With HSE06, we obtain for ordered MoAs$_{1.5}$P$_{0.5}$ (P1) (remark: doubtful: it includes the strain energy of another functional's geometry) an energy relative to the composition-weighted average of MoP$_{2}$ and MoAs$_{2}$ in their Cmc21 forms of 20.36 meV per atom.